First-principles data

NaSrIn$_3$P$_4$ (P$\bar{4}$3m, cubic) was studied in GGA-PBEsol, where its average electron effective mass equals 0.05 m_e. Gd$_2$EuO$_3$ (Imm2, orthorhombic) (+4.5% uniaxial strain parallel to [100]) was studied in MACE-MPA-0 (machine-learned potential), where its mean atomic volume equals 20.1 Å³/atom. LaLuAl$_2$O$_6$ (P4/mmm, tetragonal) (6 GPa) was studied in PBE0@PBE, where its calculated minimum direct band gap equals 5.898 eV. ZrPt$_3$Se$_8$ (P2/m, monoclinic) (6 GPa) was studied in PBE+D3(BJ), where its mean atomic volume equals 19.5 Å³/atom. Within GGA-PBE, Sr$_2$TiN$_2$Br$_2$ (I4/mmm, tetragonal) (+0.8% uniaxial strain parallel to [001]) is found to have an elastic strain energy of 0.030 meV/atom and a tension-positive uniaxial stress of 0.053 GPa. Within MACE-MPA-0 (machine-learned potential), lead iron tantalate (Pb$_2$FeTaO$_6$) (P4/mmm, tetragonal) (ε$_{biax}$ = +1% in the (100) plane) is found to have a mean atomic volume of 13.5 Å³/atom. TiTaNiAl$_9$ (Fmm2, orthorhombic) was studied in GGA-PBEsol (remark: doubtful: it includes the strain energy of another functional's geometry), where its formation energy equals -0.25 eV atom⁻¹. ordered Sn$_{0.75}$Si$_{0.25}$C (P$\bar{4}$3m, cubic) (ε$_{biax}$ = -1.6% in the (001) plane) was studied in SevenNet-l3i5 (machine-learned potential), where its elastic strain energy equals 4.472 meV/atom and its mean in-plane stress (negative in compression) equals -3.071 GPa.